At the DFT (r2SCAN) level, SrNiMnO4 (P21/m) shows a net spin moment of 0.14 μB per atom.